Simulation summary

When triisobutylaluminium adsorbed on a full inhibitor layer of aniline (bound by aniline → C6H6N* + ½ H2; 2.6 per nm²) on bare Mo(110) (1.54 nm² cell) is calculated with transition-state theory on r2SCAN+rVV10 (remark: not checked against measurements; with estimated vibrations), the Arrhenius activation energy of molecular desorption at 250 °C is 1.03 eV, the log10 of the attempt frequency for molecular desorption in s⁻¹ at 250 °C is 19.4, the log10 of the rate coefficient for molecular desorption in s⁻¹ at 150 °C is 7.1, the log10 of the rate coefficient for molecular desorption in s⁻¹ at 250 °C is 9.5 and the log10 of the rate coefficient for molecular desorption in s⁻¹ at 350 °C is 11.1. We ran transition-state theory on optB88-vdW//r2SCAN+rVV10 on bis(ethylcyclopentadienyl)ruthenium adsorbed on a full inhibitor layer of pinacolborane (bound by HBpin → BC6H12O2* + ½ H2; 2.5 per nm²) on clean Ru(0001) surface (1.57 nm² cell) (remark: not checked against measurements; with estimated vibrations) and found that its Arrhenius activation energy of molecular desorption at 250 °C is 0.69 eV, its log10 of the rate coefficient for molecular desorption in s⁻¹ at 150 °C is 10.0, its log10 of the rate coefficient for molecular desorption in s⁻¹ at 250 °C is 11.6 and its log10 of the rate coefficient for molecular desorption in s⁻¹ at 350 °C is 12.6.